First-principles data

crystal, space group, functional, volume [Å3/atom]
Cu3Al2, P-3m1, r2SCAN meta-GGA, 13.9
rhombohedral LiCoTiNbO6, R3, r²SCAN+U, 10.5
tetragonal RuIrZn2, P4/mmm, r2SCAN meta-GGA, 13.9
triclinic CaF2·4H2O, P1, r²SCAN+D3, 9.0